Computed values

Calculations on a sheet of PbMnCl2I2 [P2/m] (2 layers) with HSE (remark: doubtful: the step to a band edge, which was taken from another method's bands, may not hold here) yield an electron affinity of 3.22 eV.
With LDA, we obtain for a (11$\bar{2}$0) slab of Cd$_{2}$S$_{3}$Se$_{2}$Zn$_{3}$ [R3m] (5.9 Å thick layer) an electron affinity of 4.10 eV.